DFT results

At the transition-state theory on rev-vdW-DF2//r2SCAN+rVV10 level, the reaction O-H* + MoO2Cl2 → O-MoO2Cl* + HCl at a full inhibitor layer of phenylphosphonic acid (bound by PhPO3H2 + OH* → PC6H6O3* + H2O; 3.4 per nm²), less one molecule per cell, on a-SiO2 slab with 4.1 surface OH per nm² (1.45 nm² cell, gas at 10 Pa) (remark: not checked against measurements; one patch of a glass that a learned potential made; the slab has a lower form; with estimated vibrations) shows a log10[k(400 °C)/s⁻¹] for the adsorbed precursor state reacting of 2.3. At the transition-state theory on optB88-vdW//r2SCAN+rVV10 level, the reaction SiH3(NSi2H6) → SiH3* + NSi2H6* at a full inhibitor layer of butanethiol (bound by BuSH → C4H9S* + ½ H2; 6.1 per nm²) on bare Cu(111) slab (1.48 nm² cell, gas at 10 Pa) (remark: not checked against measurements; an inhibitor lifts off the surface, over an unknown barrier; from a constrained structure, not a true saddle; includes a rearrangement of the surface; the inhibitors move aside, over an unknown barrier; with estimated vibrations) shows a log10[k(250 °C)/s⁻¹] for the adsorbed precursor state reacting of -25.1. At the transition-state theory on ωB97M-V//r2SCAN+rVV10 level, the reaction Hf(NMe2)4 → HfC8H24N4(H)* (in which the surface's O-H bond parts, with what it took from the surface in brackets; Hf(NMe2)4 = tetrakis(dimethylamido)hafnium) at a full inhibitor layer of (dimethylamino)dimethyl(3,3,3-trifluoropropyl)silane (bound by SiMe2(C2H4CF3)(NMe2) + H* → SiC5H10F3* + C2H7N; 1.7 per nm²), less one molecule per cell, on amorphous HfO2 with 6.7 OH per nm² (1.19 nm² cell, gas at 10 Pa) (remark: not checked against measurements; one patch of a glass that a learned potential made; with estimated vibrations) shows a log10[k(250 °C)/s⁻¹] for the adsorbed precursor state reacting of 7.3. At the transition-state theory on optB88-vdW//r2SCAN+rVV10 level, the reaction [C4H9S]* + AlEt3 → Et* + [C4H9S]AlEt2 (AlEt3 = triethylaluminium) at a full inhibitor layer of butanethiol (bound by BuSH → C4H9S* + ½ H2; 6.1 per nm²), less one molecule per cell, on bare W(110) slab (1.48 nm² cell, gas at 10 Pa) (remark: not checked against measurements; from a constrained structure, not a true saddle; its electronic state is in doubt; the reference layer relaxed to a lower form; with estimated vibrations) shows a log10[k(250 °C)/s⁻¹] for the adsorbed precursor state reacting of -4.0. According to transition-state theory on optB88-vdW//r2SCAN+rVV10, the reaction RuO4 → RuO3* + O* at a full inhibitor layer of methanesulfonic acid (bound by MeSO3H → CH3SO3* + ½ H2; 5.6 per nm²) on pristine (100) surface of TiN (1.78 nm² cell, gas at 10 Pa) (remark: not checked against measurements; from a constrained structure, not a true saddle; its electronic state is in doubt; the adsorbed precursor is ionized, so this holds only at about one per cell; with estimated vibrations) has a log10[k(250 °C)/s⁻¹] for the adsorbed precursor state reacting of -30.4. According to transition-state theory on optB88-vdW//r2SCAN+rVV10, the reaction HfCp(NMe2)3 → Hf(C5H5)(NMe2)2* + NMe2* (HfCp(NMe2)3 = (cyclopentadienyl)tris(dimethylamido)hafnium) at a full inhibitor layer of butyltrihydroxysilane (bound by Si(nBu)(OH)3 → SiC4H11O3* + ½ H2; 5.1 per nm²) on bare Ru(0001) slab (1.57 nm² cell, gas at 10 Pa) (remark: not checked against measurements; a surface atom is drawn up, over an unknown barrier; from a constrained structure, not a true saddle; with estimated vibrations) has a log10[k(250 °C)/s⁻¹] for the adsorbed precursor state reacting of -44.9.